Computed values

## GeS$_{2}$Se$_{2}$Si in C2/m, 1/1 superlattice
rev-vdW-DF2 results
hole conductivity effective mass (directional harmonic mean): 1.356 m₀

## Rb2K2AgAuP2 in C2, 1 + 1 superlattice
PBEsol results
volume: 29 Å³/atom

## AlHfNZr$_{2}$ in Cmcm
HISS results
volume: 17 Å³/atom

## CoTaTiW in F-43m
r2SCAN+rVV10 results
volume: 15 Å³/atom

## ordered Zr$_{0.5}$Ti$_{0.5}$Si$_{2}$ in Amm2, 1/1 superlattice
rVV10 results
mean density of states in a window of roughly ±0.4 eV centred on E$_{F}$: 0.292 states/eV per atom

## Al$_{2}$Cu$_{2}$HfNi$_{2}$Zr in P-3m1, 2/2 superlattice
PBEsol results
heat of formation: -0.5 eV atom⁻¹

## GePt$_{4}$Si$_{2}$SnSr$_{2}$ in P-4m2, 1/1 superlattice
vdW-DF-cx results
remark: doubtful: it includes the strain energy of another functional's geometry
heat of formation: -0.9 eV atom⁻¹

## Ag$_{3}$Cu$_{3}$Sn$_{2}$ in P2$_{1}$/m, 2/2 superlattice
r2SCAN results
volume: 17 Å³/atom